First-principles data

DFT-r2SCAN gives C14 NbCo₂ a states at the Fermi level per eV per atom of its element (Nb 4d) of 0.98 and a states at the Fermi level per eV per atom of its element (Co 3d) of 1.17.

r2SCAN+rVV10 predicts that C₁₃H₁₄Cl₂N₄OZn (space group P2/c) has an elastic constant (C11) of 20.0 GPa, an elastic constant (C12) of 7.6 GPa, an elastic constant (C13) of 14.0 GPa, an elastic constant (C22) of 26.5 GPa, an elastic constant (C23) of 10.0 GPa and an elastic constant (C33) of 23.2 GPa.